Within r2SCAN+rVV10, the band of the rock of CH3 bonded to C (mixed with the C-C stretch of CH3 bonded to C; rock of CH3 bonded to N; the 2nd highest in wavenumber of 4 such; 5 modes per cell) at the reacting site after the step Hf(NEtMe)4 → Hf(NEtMe)3* + NEtMe* on p(2×2) asymmetric-dimer phase of bare Si(100) (supercell cross-section 1.2 nm²) (remark: the product may have lower forms) is found to have a contribution of the assigned motion to the band of 39 %. Within PBEsol ΔSCF on r2SCAN+rVV10 geometries, a C atom (bonded to 3 H and Al; one of 2 alike) of intact adsorbed AlMe2(OiPr) on amorphous SiO2 with a surface Si-CH3 density of 4.1 nm⁻² (areal coverage of 0.69 per square nanometer) (remark: its lab check passed, but had no case like this; one small patch, and a learned potential made the glass) is found to have a C 1s binding energy (referenced to the vacuum level of the adsorbate-free surface, calibrated to one measured line) of 288.06 eV. A missing indium atom next to silicon incorporated on the gallium sublattice (V_{In}–Si_{Ga}) in ZnGaInO4 in P2/m, No. 10 (Ga and Zn ordered in rows, charge -2, C1 symmetry, local vibrational mode: the 2nd highest of 4, mainly a stretch of O-Si) was studied in r2SCAN (remark: its lab check passed, but had no case like this), where its harmonic vibrational wavenumber equals 878 cm^-1, its harmonic frequency with the defect's ²⁸Si replaced by ³⁰Si equals 867 cm^-1 and its harmonic wavenumber after ¹⁶O → ¹⁸O isotopic substitution of one oxygen atom 1.64 Å from the defect's silicon equals 853 cm^-1. Within LDA on PBEsol geometries, a random distribution of nickel vacancies in NiSi2 in Fm-3m, No. 225 (36% of Ni sites, equivalent to 12.1 per 100 total lattice sites) is found to have a N(EF) of 0.32 states/(eV atom). a single Ru adatom on Co(0001) with Cr in a quarter of its top layer was studied in transition-state theory on RPBE (remark: not checked against measurements; functionals disagree on its spin; the added element's arrangement is assumed), where its k_hop per path along the easiest direction (T = 25 °C) equals 2.4e+09 s⁻¹, its k_hop per path along the easiest direction (T = 100 °C) equals 9.7e+09 s⁻¹, its k_hop per path along the easiest direction (T = 250 °C) equals 4.7e+10 s⁻¹ and its k_hop per path along the easiest direction (T = 400 °C) equals 1.1e+11 s⁻¹. Al(N(CH3)2)2(acac) adsorbed on Al-terminated θ-CuAl2(001) (acac: acetylacetonate) was studied in detailed balance with unit sticking on r2SCAN+rVV10//rev-vdW-DF2 (remark: the same calculation in rev-vdW-DF2 missed its lab check on binding energies), where its log10(k_des/s⁻¹) at 200 °C equals -10.6, its log10(k_des/s⁻¹) at 300 °C equals -5.1 and its log10(k_des/s⁻¹) at 400 °C equals -1.2. Within detailed balance with unit sticking on RPBE//rev-vdW-DF2, AlH(CH3)F on the Al-terminated (100) surface of RuAl (remark: the same calculation in rev-vdW-DF2 missed its lab check on binding energies) is found to have a log10(k_des/s⁻¹) at 200 °C of 0.2, a log10(k_des/s⁻¹) at 300 °C of 3.3 and a log10(k_des/s⁻¹) at 400 °C of 5.5. Within r2SCAN + transition-state theory, H at an interstitial site in amorphous In-Ga oxide (In:Ga = 1:1 at. ratio) (N = 180 atoms, sample 4) (remark: a learned potential made the glass; not checked against measurements) is found to have a D(H⁺)/D(D⁺) at 100 °C of 3.8, a D(H⁺)/D(D⁺) at 200 °C of 2.6, a D(H⁺)/D(D⁺) at 300 °C of 2.1 and a D(H⁺)/D(D⁺) at 400 °C of 1.8. Within r2SCAN, wurtzite Al0.75Sc0.25N containing 8.33 at.% boron relative to total cations ((0001) film, in-plane biaxial strain +3%, a single quasi-random Al32Sc12B4N48 configuration) (remark: not checked against measurements) is found to have a low-frequency dielectric constant for E ⊥ c, clamped cell of 10.15 and an ε∥(0) for E ∥ c at fixed strain of 14.17. [Pd(OH)6]²⁻(aq) (octahedral, S = 0) was studied in B3LYP-D4/C-PCM with no outer waters, where its O–H bond length of the H with the most positive partial charge equals 0.970 Å, its zero-point energy equals 204.8 kJ mol⁻¹, its harmonic Pd–ligand symmetric stretching frequency equals 502 cm^-1 and its number of atoms coordinated to Pd equals 6. the bcc Mo(001) / 4 atomic planes of rock-salt TiN(001) / bcc Mo(001) junction (listed from the bottom up, strained by up to 2.6%, close-packed rows parallel) was studied in r2SCAN + Landauer transport (remark: this method missed its lab check on sharp joins of pure metals; an idealized interface; it has moments that may be an artifact), where its RA equals 5.95 fΩ m², its 1 − T̄ (T̄ = mean electron transmission probability) equals 88.3 % and its Landauer conductance per unit area equals 0.1483 ×10¹⁵ S/m². the gas-phase ion-pair formation e⁻ + SnMe3(GeH3) → SnMe3⁺ + GeH3⁻ + e⁻ was studied in B2GP-PLYP-D3(BJ)//ωB97X-D3(BJ) (remark: not checked against measurements), where its thermochemical threshold Eth(0 K) equals 7.64 eV. the (1 1 -2 11)[1-100] symmetric tilt grain boundary in hcp Ru was studied in PBEsol + Landauer transport (remark: the same calculation in r2SCAN missed its lab check), where its RA equals 0.695 fΩ m², its 1 − T̄ (T̄ = mean electron transmission probability) equals 54.5 % and its Landauer conductance per unit area equals 0.7844 ×10¹⁵ S/m². Within HSE06, substitutional Se at the W site in a freestanding 2H-WSe2 monolayer under a tensile biaxial strain of 4% (remark: not checked against measurements) is found to have a formation energy when neutral (from solid Se and bcc W) of 4.09 eV, a defect formation energy in the neutral charge state, W-rich limit of 4.99 eV and a defect formation energy in the neutral charge state, Se-rich limit of 2.29 eV. the reaction Al(CH3CH(CH2)CH3)2F* → Al(CH3CH(CH2)CH3)2* + F* on Al/Rh-terminated RhAl(110) was studied in harmonic transition-state theory on optB88-vdW//rev-vdW-DF2 (remark: the same calculation in rev-vdW-DF2 missed its lab check on barriers), where its lg(k_fwd/s⁻¹) at 200 °C equals 4.1, its lg(k_fwd/s⁻¹) at 300 °C equals 5.7, its lg(k_fwd/s⁻¹) at 400 °C equals 6.9, its log₁₀(k_−1/s⁻¹), reverse step, per site with θ = 1 for each reacting adsorbate, T = 300 °C equals 9.6 and its log10 of the probability of reaction per surface impingement from the gas at 300 °C equals 0.0. Au4Sc in I4/m, No. 87 (at the r2SCAN equilibrium geometry) was studied in r2SCAN+SOC, where its (ρ₀λ)_a, constant mean free path equals 17.6 ×10⁻¹⁶ Ω m², its (ρ₀λ)_c, constant mean free path equals 17.2 ×10⁻¹⁶ Ω m² and its resistivity-mean free path product ρλ in the constant-λ approximation (from the orientationally averaged conductivity) equals 17.4 ×10⁻¹⁶ Ω m². An O atom (bonded to 4 Zn; 2.93 Å from the defect) at interstitial H (charge -1; as H on metal; nearest metals Zn at 1.7 Å, Zn at 1.7 Å, Zn at 2.5 Å, Zn at 2.7 Å and Zn at 2.8 Å) in amorphous In-Zn mixed oxide with a molar In-to-Zn ratio of 1:3 was studied in r2SCAN (remark: such values missed their lab check; a learned potential made the glass; usually not the lowest form at this charge), where its nuclear quadrupole coupling constant C_Q of ¹⁷O equals -2.48 MHz and its quadrupolar asymmetry parameter ηQ equals 0.59. Within rev-vdW-DF2//r2SCAN+rVV10, tricarbonyl(trimethylenemethane)ruthenium adsorbed on a full inhibitor layer of 3-hexyne (bound by hexyne + H* → C6H11*; 3.0 per nm²), less one molecule per cell, on hydroxylated monoclinic ZrO2(-111), with 4.5 bridging OH per nm² (1.33 nm² cell) (remark: not checked against measurements; includes a rearrangement of the surface; the reference layer relaxed to a lower form) is found to have a molecular adsorption energy, E(surface + molecule) − E(surface) − E(molecule) of -0.38 eV. Within BEEF-vdW on rescaled rev-vdW-DF2 geometries, a layer of atomic O on the Cu(111) surface (O at a coverage of 15.8 × 10¹⁸ atoms m⁻²) (remark: the same calculation in rev-vdW-DF2 missed its lab check on pure metals; magnetic, but relaxed without spin; metastable, as a structure with a displaced host atom lies over 1 eV lower) is found to have a mean adsorption energy per O atom (O taken from gaseous H2O minus H2, negative if exothermic) of 2.39 eV. A C atom (in C2H7N, which has no bond to the surface; bonded to 3 H and N; one of 2 alike) of reacted Zr(NMe2)4 (split into C6H18N3Zr (on Hf and O) and C2H7N (with H from the slab, with no bond to the surface)) on hydroxylated monoclinic HfO2(-111), with 2.3 terminal OH and 2.3 bridging OH per nm² (coverage 0.76 per nm²) was studied in r2SCAN ΔSCF on r2SCAN+rVV10 geometries (remark: its lab check passed, but had no case like this; other products may be lower), where its C 1s binding energy (referenced to the vacuum level of the adsorbate-free surface, calibrated to one measured line) equals 290.76 eV. wurtzite GaN:Ge with 18.8% cation-site substitution and 6.25% of cation sites vacant for charge compensation (fully relaxed, single Ga36Ge9N48 SQS) was studied in PBEsol (remark: the same calculation in r2SCAN+rVV10 missed its lab check), where its ε∞,⊥ equals 5.86 and its extraordinary component of the high-frequency dielectric tensor, E ∥ c equals 6.01. Within PBEsol on r2SCAN geometries, the γ-line for a rigid shift of 1/2[1-10] on the (110) plane of InSb in F-43m, No. 216 (remark: not checked against measurements) is found to have an unstable stacking energy, atoms relaxed only perpendicular to the fault plane of 700 mJ/m². the gas-phase electron-impact dissociative ionization As(NH2)3 + e⁻ → NH2⁺ + As(NH2)2 + 2e⁻ was studied in ωB97M-V//ωB97X-D3(BJ) (remark: not checked against measurements), where its thermochemical threshold Eth(0 K) equals 14.10 eV. Within HISS, host-network oxygen near the interface of a-InGaZnO4 covered by a-Al2O3 (0.7 Å into the amorphous InGaZnO4 from interface 2, total charge +1, reaction: O-H → H on another O, sought towards the channel's middle) (remark: one path at one site in one model; not checked against measurements) is found to have a forward reaction barrier of 0.32 eV. Within ωB97M-V/SMD//B3LYP-D4, the reaction of H2O2 with TaO(OH)2–OTaO(OH)2 (model compound for Ta2O5) in water that cleaves the Ta–O linkage but not the reagent's O–O bond (3 additional explicit H₂O, etchant at 1 mol L⁻¹, path starting with binding of the new group at the metal center) (remark: this method missed its lab check; the metal has fewer neighbors than in many solids, so may react far more easily than its film; the metal may hold too few waters; ωB97M-V's barriers on metals are below measured ones; forms with a further bridge, which can be much lower, were left out) is found to have an in vacuo electronic energy contribution to the free energy of activation at 25 °C of 61.5 kJ mol⁻¹, an implicit solvation contribution to the free energy barrier at 25 °C of 6.5 kJ mol⁻¹, a contribution of the zero-point energy change to the free energy of activation at 25 °C of -4.9 kJ mol⁻¹, a thermal correction to ΔH‡ at 25 °C (ZPE not included) of -0.5 kJ mol⁻¹ and an activation entropy term −TΔS‡ at 25 °C of -0.6 kJ mol⁻¹. Within optB88-vdW//rev-vdW-DF2, H loss from cyclo[CCH(O)CH2CH2CCHCHCH]* to the surface, giving cyclo[C(O)CCHCHCHCCH2CH2]* + H*, on Rh(211) (remark: not checked against measurements) is found to have a reaction energy relative to isolated adsorbed species, without coadsorbate interactions of -0.20 eV. Within ωB97M-V//PBE0-D3(BJ), the gas-phase reaction MoCl4(NH2) → MoCl4 + NH2 (remark: not checked against measurements) is found to have a BDE_298 of 203.8 kJ mol⁻¹, a Gibbs free energy of reaction at 298 K and 1 bar of 155 kJ mol⁻¹, a Gibbs free energy of reaction at 500 K and 1 bar of 123 kJ mol⁻¹ and a Gibbs free energy of reaction at 700 K and 1 bar of 92 kJ mol⁻¹. Within TASK, interstitial O near the a-Al2O3/a-InGa3Zn2O8 interface (1.2 Å into the amorphous Al2O3 from interface 2, bonded to 1 Ga + 1 O + 1 Zn at charge +2, bonded to 2 Al + 1 Zn at charge -2) (remark: one site in one model; includes a wider rearrangement of the stack; not converged with the cell's size; the same calculation in HSE06 missed its lab check) is found to have an Et − Ev (0/-2), a-InGa3Zn2O8 of 1.26 eV. An O atom (neighbours Ga at 1.86 Å (which has 4 O), Zn at 1.93 Å (4 O), In at 2.08 Å (4 O); 2.6 Å from the defect) at interstitial H (charge -1; as H on metal; nearest metals Zn at 1.7 Å, In at 1.9 Å, Ga at 2.9 Å, Zn at 3.4 Å and Zn at 3.5 Å) in amorphous In-Ga-Zn-O (In:Ga:Zn = 1:1:2) was studied in HSE06 ΔSCF on r2SCAN geometries (remark: not checked against measurements; a learned potential made the glass; usually not the lowest form at this charge; without the cell's charged background, about 0.2 eV higher per unit of positive charge), where its O 1s core-level shift (CLS) from the mean O binding energy in the pristine film equals -0.01 eV. Within transition-state theory on optB88-vdW//r2SCAN+rVV10, the reaction Al(iBu)3 → Al(iBu)2* + iBu* (Al(iBu)3 = triisobutylaluminium) on bare Mo(110) (1.54 nm² cell, gas at 10 Pa) (remark: r2SCAN+rVV10 missed its lab check on sticking probabilities) is found to have an activation energy of the reaction from the adsorbed state, from the local Arrhenius slope at 250 °C of 0.04 eV, a log10 k_fwd (k_fwd in s⁻¹, adsorbed reactant) at 250 °C of 12.8, a log10 of the backward rate constant (s⁻¹) at 250 °C of 6.2 and a log10 of the reactive sticking coefficient at 250 °C of 0.0. A Zn atom (with a share of the trapped electrons; neighbours O at 1.92, 1.94 and 1.98 Å; nearest metal Zn at 2.69 Å; 2.18 Å from the defect) at an O vacancy (charge 0; the missing O was bonded to 3 In and 2 Zn; nearest metals In at 1.5 Å, Zn at 2.2 Å, Zn at 2.3 Å, In at 2.6 Å and In at 2.6 Å) in amorphous In-Zn oxide (In:Zn = 1:5) was studied in r2SCAN (remark: such values missed their lab check; a learned potential made the glass; the sign means little, as η is near 1), where its C_Q(⁶⁷Zn) equals 17.5 MHz and its quadrupolar asymmetry parameter ηQ equals 0.83. Within r2SCAN, an O atom (bonded to 2 In and 2 Zn; 2.79 Å from the defect) at an O vacancy holding two H (charge +2; as one H on metal and a hydroxyl; the missing O was bonded to 2 In and 2 Zn; nearest metals In at 2.0 Å, Zn at 2.1 Å, In at 2.7 Å, Zn at 3.3 Å and Zn at 3.4 Å) in amorphous In-Zn mixed oxide with a molar In-to-Zn ratio of 2:1 (remark: such values missed their lab check; a learned potential made the glass) is found to have a nuclear quadrupole coupling constant C_Q of ¹⁷O of -2.02 MHz and a quadrupolar asymmetry parameter ηQ of 0.49.